HSE predicts that the (110) face of Lu₂Ge₂O₇ [C2/m] (d_slab = 10.7 Å) has a mean distance to the nearest neighbour of 1.821 Å, a distance between the film's outermost nuclei of 9.840 Å and a shortest distance between two atoms of 1.726 Å.